Simulation summary

## Sr5Cu2O8 (I4/mmm), neutral O vacancy, 45-atom cell, from the pure elements
r²SCAN+D3(BJ)-ATM results
remark: doubtful: it includes the strain energy of another functional's geometry
formation energy: 2.8 eV

## Pd₃Ag₂Al (C2/m, monoclinic), V_Ag[0] (site 3 of 3), pure-element reservoirs, 36-atom supercell
r²SCAN results
formation energy: 1.3 eV

## ZrBr2I2 (P-1), neutral Cu interstitial, 30-atom cell, from the pure elements
PET-OMat-S (machine-learned potential) results
remark: doubtful: it includes the strain energy of another functional's geometry
formation energy: 1.0 eV

## Ni2AuZn (P4/mmm), neutral Zn-on-Au antisite, 32-atom cell, from the pure elements
r²SCAN results
formation energy: -0.4 eV

## HfWTi2O8 (C222), neutral Ti vacancy, 36-atom cell, from the pure elements
PBEsol results
remark: doubtful
formation energy: 2.5 eV

## ZnGa₂SnO₆ (P3̄m1, trigonal), Sn_Zn[0], pure-element reservoirs, 40-atom supercell
SevenNet-0 (machine-learned potential) results
formation energy: -0.3 eV

## ordered Zr₀.₅Ti₀.₅Se₁.₅Te₀.₅ (P3m1, trigonal), V_Te[0], pure-element reservoirs, 54-atom supercell
rVV10 results
formation energy: 1.7 eV

## In2GeSTe2 (P3m1), neutral In vacancy (next to 3 S and 3 Te), 24-atom cell, from the pure elements
r²SCAN results
formation energy: 0.2 eV